Formula; Symmetry; System; Functional; Remark; Result
Pd₈AuIn₂(001); Immm; 18.0 Å film; DFT-r2SCAN; -; surface energy per unit area 1.51 J/m2
Pt₃Ge₂; Cmcm; Ge-site As (As(Ge)) (7-fold site), 1 in 12; r2SCAN+SOC; doubtful: it includes the strain energy of another functional's geometry; substitutional energy 0.53 eV
MgZn₆Te₇; R3m; neutral missing Te atom (V(Te)) (site 3 of 7), 42-atom cell, from the pure elements; DFT-HSE06; doubtful: it includes the strain energy of another functional's geometry; formation enthalpy 3.39 eV
Nb₂W₂STe₇; P3m1; -; DFT-HSE06; -; DOS near EF (about ±0.4 eV) 0.375 states/eV per atom
Ga₅AlNP₅; Pm; neutral Li in an interstitial position (Liᵢ), 24-atom cell, from the pure elements; DFT-HSE06; doubtful: it includes the strain energy of another functional's geometry; formation enthalpy 0.29 eV
Ta₂WMn; -; (100)-oriented film, about 9 Å thick ({110} on the underlying cubic axes), with Re for the outermost Mn; v2-sregTM; -; work function 4.90 eV
Sr₂Cu₂ZnO₂S₂(100); I4/mmm; 4.0 Å film; DFT (LDA); -; electron affinity (EA) 2.40 eV
In3Al4P6As; Cm; neutral P vacancy (site 1 of 6), 42-atom cell, from the pure elements; DFT-r2SCAN; doubtful; formation enthalpy 3.63 eV